DFT results

substitutional C on a Si site at the C54 TiSi$_{2}$(001)/N-terminated TiN(111) coincidence interface, one solute atom per 1.38 nm², matched at 7:19 surface cells, rotated by 4.2°, TiN strained by -3.1% and -3.6%, with a the shortest axis and c the longest | RPBE (remark: not checked against measurements; an idealized interface, with no sites tried inside the TiN; the solute relaxes over 1 Å off that site) | segregation energy from its most stable form, off the lattice sites beside an empty Si site, in bulk TiSi2 (negative if bound) (most stable site): -2.55 eV
substitutional C on the Si site at the coherent C54 TiSi$_{2}$(001)/O-terminated α-quartz SiO$_{2}$(0001) interface, one solute atom per 0.59 nm², matched at 1:1 surface cells, rotated by 0.1°, SiO$_{2}$ strained by -2.9% and -3.4%, with a the shortest axis and c the longest | RPBE (remark: not checked against measurements; an idealized interface, with no sites tried inside the SiO2; the solute relaxes over 1 Å off that site) | segregation energy from its most stable form, off the lattice sites beside an empty Si site, in bulk TiSi2 (negative if bound) (most stable site): -3.02 eV